{"compound": "antimony triiodide (SbI3)", "space_group": "#148", "method": "HSE06+D3", "formation energy from the elements [eV/atom]": -0.3, "experiment": "formation enthalpy = -100.4 kJ/mol (hexagonal, 298 K)"}
{"compound": "In2Ga4O9", "space_group": "#193", "method": "r2SCAN, averaged at 300 K", "mean hole effective mass mh* [m_e]": 3.12}